Calculated properties

Crystal	Symmetry	System	Theory	Remark	Energy of formation [eV]
AlIn3AsSb3	P3m1, no. 156	In_Sb⁰ (site 3 of 3), supercell size: 32 atoms, reference: pure elements	DFT-HSE06	doubtful: it includes the strain energy of another functional's geometry	1.7
SrYAgSe3	C2/m	neutral Ar interstitial, 36-atom cell, from the pure elements	TM	doubtful: it includes the strain energy of another functional's geometry	1.6
Ti3VGe4Si4	C2	neutral Si-on-Ge antisite (next to 3 Ge, 2 Si, 2 Ti and 3 V), 36-atom cell, from the pure elements	DFT (LDA)	doubtful: it includes the strain energy of another functional's geometry	-0.2
Ag5F3Br2	C2/m, no. 12	V_Ag⁰ (4-fold site), supercell size: 30 atoms, reference: pure elements	GAM	doubtful: it includes the strain energy of another functional's geometry	0.8
IrCa4	Pm-3m, no. 221	V_Ca⁰ (12-fold site), supercell size: 40 atoms, chemical potential limit: Ca-rich	DFT-PBEsol	doubtful	0.5
Sb2SnSe5	P1, no. 1	V_Se⁰ (site 1 of 5), supercell size: 32 atoms, reference: pure elements	vdW-DF2	doubtful: it includes the strain energy of another functional's geometry	0.6
ordered Sr0.5Ca0.5Bi3	P4/mmm, no. 123	Bi_Ca⁰, supercell size: 32 atoms, reference: pure elements	DFT-r2SCAN	-	3.2
Cu3KRb2As2	R-3m, no. 166	Rb_i⁰, supercell size: 32 atoms, reference: pure elements	DFT-PBEsol	-	2.1
Ti3Si2	P4/mbm, no. 127	V_Ti⁰ (6-fold site), supercell size: 30 atoms, chemical potential limit: Ti-rich	DFT-HSE06	doubtful: it includes the strain energy of another functional's geometry	3.9
OsSr2H6	Fm-3m, no. 225	V_Os⁰, supercell size: 72 atoms, reference: pure elements	DFT-HSE06	doubtful: it includes the strain energy of another functional's geometry	7.8
GaPdRuZr	I-4m2, no. 119	V_Ru⁰, supercell size: 32 atoms, reference: pure elements	DFT-r2SCAN	-	1.1
CdCaBaSb2	Cmc2_1, no. 36	V_Ba⁰, supercell size: 30 atoms, reference: pure elements	MACE-MPA-0 (machine-learned potential)	-	3.1
ZnCdMg6O8	C2/m, no. 12	V_O⁰ (site 3 of 4), supercell size: 32 atoms, reference: pure elements	DFT (LDA)	doubtful: it includes the strain energy of another functional's geometry	4.6
TiAu2Sn	P4/mmm	neutral Sn vacancy, 32-atom cell, from the pure elements	DFT-PBEsol	-	2.1
Sc2AsSe	P4/mmm, no. 123	V_Se⁰, supercell size: 32 atoms, reference: pure elements	r²SCAN+SOC	doubtful: it includes the strain energy of another functional's geometry	4.3
HfZrO4	I41/a	neutral H interstitial, 24-atom cell, from the pure elements	MACE-MPA-0 (machine-learned potential)	-	0.7
TiHf2NbC4	P2/m	neutral H interstitial, 32-atom cell, from the pure elements	r²SCAN+SOC	doubtful: it includes the strain energy of another functional's geometry	1.3
SnSi2Ge3	Pmm2, no. 25	V_Ge⁰ (site 6 of 6), supercell size: 24 atoms, reference: pure elements	DFT-HSE06	doubtful: it includes the strain energy of another functional's geometry	3.0
GaZn3Pd4Ba2	P-4m2, no. 115	Zn_Pd⁰ (site 3 of 3), supercell size: 30 atoms, reference: pure elements	DFT-PBEsol	-	1.0
Pd5TiSi	P4/mmm, no. 123	Pd_i⁰, supercell size: 28 atoms, reference: pure elements	DFT-r2SCAN	-	1.4
Hf3PTe3	P2_1/m, no. 11	Te_i⁰, supercell size: 28 atoms, reference: pure elements	DFT-PBEsol	-	3.5
Rh5Ge7	I4mm, no. 107	Ge_Rh⁰ (5-fold site), supercell size: 36 atoms, chemical potential limit: Ge-rich	r²SCAN+SOC	doubtful: it includes the strain energy of another functional's geometry	2.2
Pd3PtFe4	Pmma, no. 51	V_Fe⁰ (site 2 of 2), supercell size: 32 atoms, reference: pure elements	DFT-PBEsol	-	1.5
CuCo4	I4/mmm, no. 139	V_Cu⁰, supercell size: 25 atoms, chemical potential limit: Cu-rich	vdW-DF-cx	doubtful: it includes the strain energy of another functional's geometry	1.8
Zr3Hf4N8	C2/m, no. 12	B_i⁰, supercell size: 30 atoms, reference: pure elements	PET-MAD-S 1.6 (machine-learned potential)	-	2.1
Ga2Nb5Sb	I4/mcm, no. 140	Nb_Sb⁰, supercell size: 32 atoms, reference: pure elements	DFT-HSE06	doubtful: it includes the strain energy of another functional's geometry	3.0
MgZnSe2	P3m1	neutral Se vacancy (site 4 of 6), 36-atom cell, from the pure elements	DFT-PBEsol	-	3.7
VS2N3Cl2	P-1, no. 2	v_N⁰ (next to 2 S), supercell size: 32 atoms, reference: pure elements	DFT-r2SCAN	doubtful: it includes the strain energy of another functional's geometry	-0.4
SnSCNF	Pnma	neutral S vacancy, 40-atom cell, from the pure elements	DFT-HSE06	doubtful: it includes the strain energy of another functional's geometry	1.1
half-Heusler CuMgSb	-	Sb_i⁰, supercell size: 24 atoms, reference: pure elements	DFT-r2SCAN	doubtful: a label or description may not fit the structure that was computed	4.8
Ir3Mn	I4/mmm, no. 139	N_i⁰, supercell size: 32 atoms, chemical potential limit: Ir-rich	MACE-MPA-0 (machine-learned potential)	-	2.3
Al2CuYb	C2/m, no. 12	Al_Yb⁰ (20-fold site), supercell size: 36 atoms, reference: pure elements	TM	doubtful: it includes the strain energy of another functional's geometry	2.5